First-principles data

Within revTPSS, ordered InBr$_{0.75}$Cl$_{0.25}$ [Cm, no. 8] (remark: doubtful: it includes the strain energy of another functional's geometry) is found to have an excess enthalpy over a mechanical mixture of Cmcm InBr and Cmcm InCl of 4.088 meV per atom. Within PET-OMAD-S (machine-learned potential), In2BrCl [Pm] (remark: doubtful: the cell and its end members may not have kept one structure) is found to have an excess enthalpy over a mechanical mixture of Cmcm InBr and Cmcm InCl of 5.806 meV per atom. In4BrCl3 [Cm] was studied in DFT (LDA) (remark: doubtful: it includes the strain energy of another functional's geometry), where its excess enthalpy over a mechanical mixture of Cmcm InBr and Cmcm InCl equals 8.188 meV per atom.